First-principles data

With MACE-MPA-0 (machine-learned potential), we obtain for Zr4AuGaN2 in P-6m2 a lowest optical phonon at the zone centre (negative if imaginary) of 62.21 cm⁻¹.